Calculated properties

Task: estimate the HSE06//r2SCAN+rVV10 result for the reaction HBr(g) → HBr(surface, split or whole) on HBr-adsorbed InP(110) (surface density 8.2 HBr nm⁻², no preadsorbed species) (1.47 nm² cell) (remark: r2SCAN+rVV10 missed its lab check on metals; a rebuilt layer, which a real surface needn't reach).
Answer: mean reaction energy (from zero up to this coverage) -1.12 eV and mean reaction energy (from 6.1 per nm² up to this coverage) -0.76 eV

Task: estimate the r2SCAN+rVV10 result for the reaction HBr(g) → Br(surface) + 1/2 H2(g) on Br/Al(110) with 8.9 Br atoms nm⁻² adsorbed on the originally clean surface (0.90 nm² cell) (remark: this method missed its lab check; a rebuilt layer, which a real surface needn't reach).
Answer: mean reaction energy (from zero up to this coverage) -1.55 eV

Q: What does HSE06//r2SCAN+rVV10 give for the reaction HCl(g) → HCl(surface, split or whole) on TiO2(101) (anatase, initially bare) after HCl adsorption to a surface coverage of 7.8 per square nanometer (1.16 nm² cell) (remark: not checked against measurements)?
A: The mean reaction energy (from zero up to this coverage) is -0.68 eV and the mean reaction energy (from 5.2 per nm² up to this coverage) is -0.10 eV.

Q: What does rev-vdW-DF2//r2SCAN+rVV10 give for the reaction O(surface) + Cl2(g) → 2 Cl(surface) + 1/2 O2(g) on initially bare rutile SnO2(110), after replacing 3.1 O per nm² by 2 Cl each (1.29 nm² cell) (remark: not checked against measurements; sensitive to the slab's thickness)?
A: The mean reaction energy (from zero up to this coverage) is -1.09 eV.

Q: What does rev-vdW-DF2//r2SCAN+rVV10 give for the reaction 1/2 Cl2(g) → Cl(surface) on initially bare Ge(100), with buckled dimers (p(2×2)), after adsorbing 3.1 Cl per nm² (1.28 nm² cell) (remark: r2SCAN+rVV10 missed its lab check on metals)?
A: The mean reaction energy (from zero up to this coverage) is -2.00 eV and the mean reaction energy (from 1.6 per nm² up to this coverage) is -1.97 eV.

Q: What does r2SCAN+rVV10 give for the reaction HF(g) → HF(surface, split or whole) on 4H-SiC(0001), with one H on each top Si atom, after adsorbing 4.1 HF per nm² (0.98 nm² cell) (remark: this method missed its lab check on metals; a rebuilt layer, which a real surface needn't reach; on the hexagonally stacked one of this polytype's two terraces)?
A: The mean reaction energy (from zero up to this coverage) is -1.07 eV and the mean reaction energy (from 3.1 per nm² up to this coverage) is -1.14 eV.

Task: estimate the RPBE//r2SCAN+rVV10 result for the reaction OH(surface) + HBr(g) → Br(surface) + H2O(g) on hydroxylated β-Ga2O3(010) slab with initial terminal and bridging OH densities of 5.8 and 5.8 nm⁻², respectively, and Br in place of 5.8 OH per nm² (1.37 nm² cell) (remark: not checked against measurements).
Answer: mean reaction energy (from zero up to this coverage) -0.34 eV and mean reaction energy (from 2.9 per nm² up to this coverage) -0.10 eV

Task: estimate the HSE06//r2SCAN+rVV10 result for the reaction HF(g) → HF(surface, split or whole) on α-quartz SiO2(0001) with an initial geminal silanol density of 9.7 OH nm⁻², following HF adsorption at 4.2 nm⁻² (1.44 nm² cell) (remark: not checked against measurements; a rebuilt layer, which a real surface needn't reach).
Answer: mean reaction energy (from zero up to this coverage) -0.64 eV and mean reaction energy (from 2.8 per nm² up to this coverage) -0.62 eV

Q: What does rev-vdW-DF2//r2SCAN+rVV10 give for the reaction S(surface) + 1/2 O2(g) → O(surface) + 1/2 S2(g) on ML-MoS2 with a substitutional O density of 11.5 nm⁻² on S sites (1.40 nm² cell) (remark: not checked against measurements)?
A: The mean reaction energy (from zero up to this coverage) is -0.29 eV.

Q: What does RPBE//r2SCAN+rVV10 give for the reaction O(surface) + Cl2(g) → 2 Cl(surface) + 1/2 O2(g) on surface obtained from bare a-Al2O3 by exchanging 7.2 O per nm² for 2 Cl apiece (1.11 nm² cell) (remark: not checked against measurements; a rebuilt layer, which a real surface needn't reach; one patch of a glass that a learned potential made)?
A: The mean reaction energy (from zero up to this coverage) is 0.17 eV.

Q: What does rev-vdW-DF2//r2SCAN+rVV10 give for the reaction NH2(surface) + HCl(g) → Cl(surface) + NH3(g) on β-Si3N4(0001) with 6.0 NH2 and 6.0 NH per nm², after replacing 2.0 NH2 per nm² by Cl (1.50 nm² cell) (remark: not checked against measurements)?
A: The mean reaction energy (from zero up to this coverage) is -0.46 eV and the mean reaction energy (from 0.7 per nm² up to this coverage) is -0.47 eV.

Q: What does RPBE//r2SCAN+rVV10 give for the reaction HCl(g) → Cl(surface) + 1/2 H2(g) on Cl/Cu(100) with 1.0 Cl atoms nm⁻² adsorbed on the originally clean surface (1.01 nm² cell) (remark: r2SCAN+rVV10 missed its lab check)?
A: The mean reaction energy (from zero up to this coverage) is -0.73 eV.

Task: estimate the RPBE//r2SCAN+rVV10 result for the reaction H(surface) + 1/2 F2(g) → F(surface) + 1/2 H2(g) on Si(111) with one H on every top Si atom after H→F exchange of 7.8 per nm² (1.15 nm² cell) (remark: r2SCAN+rVV10 missed its lab check on metals).
Answer: mean reaction energy (from zero up to this coverage) -3.49 eV

Q: What does RPBE//r2SCAN+rVV10 give for the reaction O(surface) + 2 HF(g) → 2 F(surface) + H2O(g) on surface obtained from fluorinated wurtzite ZnO(0001) (bridging F density 5.6 nm⁻²) by substituting 2 F per O at a density of 1.8 O nm⁻² (1.08 nm² cell) (remark: not checked against measurements; a rebuilt layer, which a real surface needn't reach; the polar slab has an unscreened field)?
A: The mean reaction energy (from zero up to this coverage) is -1.30 eV and the mean reaction energy (from 0.9 per nm² up to this coverage) is -1.24 eV.

Q: What does rev-vdW-DF2//r2SCAN+rVV10 give for the reaction F(g) → F(surface) on initially bare Si0.5Ge0.5(100), with buckled dimers (p(2×2)), after adsorbing 1.6 F per nm² (1.23 nm² cell) (remark: r2SCAN+rVV10 missed its lab check on metals; one random arrangement of the alloy)?
A: The mean reaction energy (from zero up to this coverage) is -5.51 eV.

Q: What does r2SCAN+rVV10 give for the reaction O(g) → O(surface) on clean NiAl(110) surface after uptake of 26.0 O atoms/nm² (0.92 nm² cell) (remark: this method missed its lab check; a rebuilt layer, which a real surface needn't reach)?
A: The mean reaction energy (from zero up to this coverage) is -6.96 eV.

Q: What does rev-vdW-DF2//r2SCAN+rVV10 give for the reaction OH(surface) + 1/2 F2(g) → F(surface) + 1/2 O2(g) + 1/2 H2(g) on hydroxylated monoclinic HfO2 (001) slab, 7.6 bridging OH per nm², 7.6 OH per nm² replaced by F (1.05 nm² cell) (remark: not checked against measurements)?
A: The mean reaction energy (from zero up to this coverage) is -0.63 eV.

Task: estimate the r2SCAN+rVV10 result for the reaction HF(g) → F(surface) + 1/2 H2(g) on Ru(0001) with O preadsorbed in 25% of the hcp hollows (2×2) after an uptake of 4.0 × 10¹⁴ F atoms/cm² (1.01 nm² cell) (remark: this method missed its lab check).
Answer: mean reaction energy (from zero up to this coverage) -0.37 eV

Task: estimate the HSE06//r2SCAN+rVV10 result for the reaction HF(g) → HF(surface, split or whole) on 3.0 HF/nm² adsorbed on hydroxylated monoclinic ZrO2(-111) with an initial bridging-OH coverage of 4.5 nm⁻² (1.33 nm² cell) (remark: not checked against measurements; a rebuilt layer, which a real surface needn't reach).
Answer: mean reaction energy (from zero up to this coverage) -1.62 eV and mean reaction energy (from 1.5 per nm² up to this coverage) -1.59 eV

Task: estimate the r2SCAN+rVV10 result for the reaction N(surface) + 3/2 F2(g) → 3 F(surface) + 1/2 N2(g) on AlN(10-10), initially unterminated, after 4.3 N/nm² were exchanged for 3 F each (0.93 nm² cell) (remark: not checked against measurements; a rebuilt layer, which a real surface needn't reach).
Answer: mean reaction energy (from zero up to this coverage) -13.17 eV

Task: estimate the rev-vdW-DF2//r2SCAN+rVV10 result for the reaction OH(surface) + 1/2 F2(g) → F(surface) + 1/2 O2(g) + 1/2 H2(g) on GaN(0001) with every outermost Ga singly capped (OH:H2O = 3:1), following OH → F ligand exchange at 2.9 nm⁻² (1.05 nm² cell) (remark: not checked against measurements; the polar slab has an unscreened field; the starting surface has a lower form).
Answer: mean reaction energy (from zero up to this coverage) -0.58 eV

Task: estimate the RPBE//r2SCAN+rVV10 result for the reaction N(g) → N(surface) on N/Ir(111) with 3.9 N atoms nm⁻² adsorbed on the originally clean surface (0.76 nm² cell) (remark: r2SCAN+rVV10 missed its lab check).
Answer: mean reaction energy (from zero up to this coverage) -4.80 eV

Task: estimate the r2SCAN+rVV10 result for the reaction OH(surface) + HBr(g) → Br(surface) + H2O(g) on InGaZnO4 (amorphous, OH-terminated, rearranged) with Br substituted for OH at an areal density of 1.7 nm⁻² (1.16 nm² cell) (remark: not checked against measurements; one patch of a glass that a learned potential made).
Answer: mean reaction energy (from zero up to this coverage) -0.95 eV and mean reaction energy (from 0.9 per nm² up to this coverage) -0.83 eV

Q: What does RPBE//r2SCAN+rVV10 give for the reaction 1/2 H2(g) → H(surface) on H/Pd(111) with 7.6 H atoms nm⁻² adsorbed on the originally clean surface (0.79 nm² cell) (remark: r2SCAN+rVV10 missed its lab check; its electronic state is in doubt; r2SCAN+rVV10's magnetism here may be an artefact)?
A: The mean reaction energy (from zero up to this coverage) is -0.34 eV and the mean reaction energy (from 5.1 per nm² up to this coverage) is -0.29 eV.

Q: What does RPBE//r2SCAN+rVV10 give for the reaction H(g) → H(surface) on initially bare bixbyite In2O3(111), after adsorbing 10.1 H per nm² (1.78 nm² cell) (remark: not checked against measurements; a rebuilt layer, which a real surface needn't reach; electrons probably enter the slab's conduction band, so it's sensitive to the cell and method)?
A: The mean reaction energy (from zero up to this coverage) is -2.56 eV.